Calculations on NaSc₃O₅ [C2/m, no. 12] with r2SCAN+rVV10 yield a calculated minimum vertical gap between the valence and conduction bands of 3.23 eV.
Calculations on ordered Ge₀.₁₂₅Si₀.₈₇₅ [P4̄3m, no. 215] with HSE06 yield a calculated minimum vertical gap between the valence and conduction bands of 0.96 eV, a calculated Eg^SOC of 0.93 eV, a D_calc of 2.73 g/cm3 and a formation energy with respect to competing phases of 6 meV/atom.
Calculations on CsKIn2F6 [P21/m] with HSE06 yield a calculated minimum vertical gap between the valence and conduction bands of 4.41 eV and a calculated Eg^SOC of 4.37 eV.
With HSE06, we obtain for AlF₂ [Imma, no. 74] a calculated minimum vertical gap between the valence and conduction bands of 1.77 eV.
With HSE06, we obtain for LaBiO4 [C2/c] a calculated minimum vertical gap between the valence and conduction bands of 2.62 eV.
Calculations on BeAl₂O₄ [Fd3̄m, no. 227] with r2SCAN yield a calculated minimum vertical gap between the valence and conduction bands of 7.67 eV. In the lab, BeAl2O4 (chrysoberyl, Pnma) shows a band gap of 9.0 eV (single crystal).
With HSE06, we obtain for CuAsS2 [Pnma] a calculated minimum vertical gap between the valence and conduction bands of 1.20 eV and a calculated Eg^SOC of 1.17 eV.
Calculations on ordered Ga₀.₅Al₀.₅N [I4̄2d, no. 122] with HSE06 yield a calculated minimum vertical gap between the valence and conduction bands of 4.27 eV.
Calculations on Mg₃AsN [P6₃/mmc, no. 194] with HSE06 yield a calculated minimum vertical gap between the valence and conduction bands of 0.35 eV and a calculated Eg^SOC of 0.30 eV.
With HSE06, we obtain for NaGdO₂ [I4₁/amd, no. 141] a calculated minimum vertical gap between the valence and conduction bands of 5.45 eV.
With HSE06, we obtain for SrLa₂TeO₇ [Cmcm, no. 63] a calculated minimum vertical gap between the valence and conduction bands of 3.17 eV, a D_calc of 5.97 g/cm3 and a formation energy with respect to competing phases of 58 meV/atom.
With HSE06, we obtain for KAc₂SbTe₂ [P3̄m1, no. 164] a calculated minimum vertical gap between the valence and conduction bands of 1.80 eV and a calculated Eg^SOC of 1.06 eV.